Computed values

Cr2AsTe6 (P-31m) | r2SCAN+rVV10 | magnetic moment: 0.49 Bohr magnetons per atom
HfSeH2 (R3m) | HSE06 (remark: doubtful) | hole effective mass mh* harmonically averaged over directions: 0.665 m₀